crystal	space group	system	functional	relative Se-p weight at the conduction band edge of the isolated layer [%]
InAsSe$_{3}$	Pmn2$_{1}$	orbitals: As In Se	r2SCAN+rVV10	34